First-principles data

Calculations on a RbCl(110)/CaPtF₆(011̄2) junction with r²SCAN+rVV10 yield a work of separation (WoS) of 0.481 J m⁻², a shortest distance across the interface of 2.67 Å and an interface dipole potential of -1.29 eV.

With HSE06 + spin-orbit coupling, we obtain for an Al0.75In0.25Sb/Ga0.9375Al0.0625Sb heterostructure, coherently strained to (001)-oriented Ga0.9375Al0.0625Sb a band offset CBM(second layer) − CBM(first layer) of -0.420 eV, a band offset VBM(first layer) − VBM(second layer) of -0.212 eV, a calculated bandgap of the first layer of 1.27 eV and a calculated bandgap of the second layer of 0.637 eV.

Calculations on GaSe on BiI3 with r²SCAN+rVV10 yield an interlayer binding energy per unit area of 9.98 meV Å⁻², an interlayer distance d of 3.65 Å and an interface dipole energy of 0.00960 eV.

Calculations on the CoSi₂(111)/monolayer GaS junction with r²SCAN+rVV10 with HSE06 band edges (remark: this method failed a lab check: a barrier's change between two contacts, against spectra) yield an electron Schottky barrier of 1.57 eV and a hole Schottky barrier of 1.71 eV.

Calculations on a PtTe₂/In2Se3-up van der Waals heterostructure with r²SCAN+rVV10 with HSE06 band edges (remark: unreliable, as it has next to no gap; this method failed a lab check: barrier for holes) yield a band offset VBM(bottom layer) − VBM(top layer) of -1.94 eV.

With a dielectric-dependent hybrid + spin-orbit coupling, we obtain for a Pb0.5Ca0.5HfO3/Pb0.5Sr0.5HfO3 heterostructure, coherently strained to (001)-oriented Pb0.5Sr0.5HfO3 (remark: this method failed a lab check: barrier for electrons) a band offset CBM(second layer) − CBM(first layer) of -0.306 eV.

Calculations on Er₃Si₅/ZnS(110) with DFT-r2SCAN yield an interfacial energy σ of 0.0826 J m⁻².

With r²SCAN+rVV10, we obtain for a Nb₃Te(110)/SrTa₂O₆(001) junction (remark: this method failed a lab check: work of separation) a work of separation (WoS) of 1.99 J m⁻².

Calculations on Fe₅Ni₆Ge in #71 with DFT-r2SCAN yield a site magnetic moment (max.) of 3.03 μ_B, a μ_0M_s of 1.545 T, a spin polarization ratio at the Fermi energy (absolute value) of 42 % and a FM stabilisation energy against the most favourable competing order of 45 meV per magnetic atom.

With DFT-r2SCAN, we obtain for the a-Al₂O₃–Sn₃Ti interface (remark: a learned potential made the glass; this method failed a lab check: effective work function on HfO₂) an effective work function of 4.15 eV.

With r²SCAN+rVV10 with HSE06 band edges, we obtain for the LaN(100)/Si(100) heterojunction a band offset VBM(film) − VBM(substrate) of -0.369 eV and a band offset CBM(film) − CBM(substrate) of -0.843 eV.

With r²SCAN+rVV10, we obtain for Fm-3m HfN(100) on Pnna GeAsSe(001) a shortest distance across the interface of 2.70 Å and an interface dipole potential of -2.44 eV.

With r²SCAN+rVV10 with HSE06 band edges, we obtain for a PbI₂/HfSSe van der Waals heterostructure (remark: this method failed a lab check: barrier for holes) a band offset VBM(bottom layer) − VBM(top layer) of 0.590 eV.

Calculations on a VFeSb(100)/BaSnO₃(100) junction, coincidence cell 2 with r²SCAN+rVV10 yield a work of separation (WoS) of 2.24 J m⁻², a shortest distance across the interface of 1.78 Å and an interface dipole potential of 0.511 eV.

With DFT-r2SCAN, we obtain for the a-HfO₂–IrMo interface (remark: a learned potential made the glass; this method failed a lab check: effective work function on HfO₂) an effective work function of 4.23 eV.

Calculations on a Ca₂SnO₄(010)/BaZnF₄(010) junction with r²SCAN+rVV10 yield a work of separation (WoS) of 1.22 J m⁻², a shortest distance across the interface of 2.36 Å and an interface dipole potential of -0.737 eV.